When a Sr vacancy in Mg2SrS3 (No. 164) is calculated with r²SCAN with HSE06 band edges (remark: further charges may be stable), the ZPL position for electron capture by a center of charge +2 is 2.33 eV, the relaxation energy E_rel (electron capture, initial charge +2) is 1.51 eV, the average phonon energy for electron capture in charge state +2 is 25 meV, the lower bound on the Huang–Rhys factor S for electron capture in charge state +2 is 61.5, the classical energy barrier to non-radiative electron capture by the defect in charge state +2 is 0.11 eV and the peak emission energy E_em for electron capture at charge +2 (if radiative) is 0.82 eV.

We ran r²SCAN with HSE06 band edges on a Ni-for-Zn substitution in ordered Hg0.5Zn0.5S (No. 115) (remark: further charges may be stable) and found that its ZPL position for electron capture by a center of charge +1 is 1.21 eV, its relaxation energy E_rel (electron capture, initial charge +1) is 0.55 eV, its average phonon energy for electron capture in charge state +1 is 14 meV, its lower bound on the Huang–Rhys factor S for electron capture in charge state +1 is 38.2, its classical energy barrier to non-radiative electron capture by the defect in charge state +1 is 0.20 eV and its peak emission energy E_em for electron capture at charge +1 (if radiative) is 0.66 eV.